First-principles data

diamond cubic Si in Fd-3m, Rh on Si's site, charge 0, spin 1/2, about C3v symmetry, nucleus: Si with 4 Si at 2.34 to 2.35 Å, 2.34 Å from the atom with the most spin, mean of 3 alike by DD-PBE0 on HSE06 geometries (remark: sensitive to the k-mesh) => net unpaired spin inside the atomic Voronoi polyhedron 0.016 electrons
zinc-blende SiC, interstitial carbon, 3C polytype, charge +1, spin 1/2, about D2 symmetry, nucleus: Si with 4 C at 1.88 to 1.90 Å, 3.49 Å from the atom with the most spin, mean of 4 alike by HSE06 => net unpaired spin inside the atomic Voronoi polyhedron 0.001 electrons